Computed values

GaAs [F4̄3m, no. 216], Sb substituting for As at the As-core Lomer edge dislocation, Burgers vector 1/2⟨110⟩, line along ⟨110⟩, glide plane (001), core structure: 5/7 ring, one defect per 16.0 Å of line
functional: r²SCAN
remark: the crystal between the cell's cores is strongly sheared
shortest bond length of Sb at the dislocation core in the 0 charge state: 2.63 Å
net atomic charge of Sb at the dislocation core from Löwdin population analysis, charge state 0: 0.22 e
separation between the most favourable binding site and the centre of the dislocation core in charge state 0: 4.8 Å
excess Voronoi volume of its most stable site in the clean dislocation core, for charge state 0: 9.0 %